Calculated properties

Task: estimate the rVV10 result for Hf2ZrS2Se4 [C2/m, no. 12] (-3% biaxial strain in (001), no Poisson relaxation) (remark: without LO-TO splitting).
Answer: ω_max(Γ) 308 cm-1

Task: estimate the PET-MAD-S 1.6 (machine-learned potential) result for Cd3Zn2Se4Te [Cm, no. 8] (at 6 GPa) (remark: without LO-TO splitting).
Answer: ω_max(Γ) 253 cm-1

Q: What does DFT (r2SCAN) give for Pb2MgSnSe4 [P2/m, no. 10] (remark: without LO-TO splitting)?
A: The ω_max(Γ) is 182 cm-1.

Task: estimate the PET-OMAD-S (machine-learned potential) result for AuGeSiP3 [Cm, no. 8] (remark: without LO-TO splitting).
Answer: ω_max(Γ) 482 cm-1

Q: What does DFT (r2SCAN) give for CsBeP [P4/nmm, no. 129] (remark: without LO-TO splitting)?
A: The ω_max(Γ) is 554 cm-1.

Task: estimate the hybrid DFT (HSE06) result for GaAl3N3As [P3m1, no. 156] (remark: without LO-TO splitting).
Answer: ω_max(Γ) 735 cm-1

Task: estimate the HISS result for Mg2Pb3S3Se2 [R-3m, no. 166] (remark: without LO-TO splitting).
Answer: ω_max(Γ) 313 cm-1

Q: What does HSE12 give for Sc2GeO5 [Cmc21, no. 36] (remark: without LO-TO splitting)?
A: The ω_max(Γ) is 943 cm-1.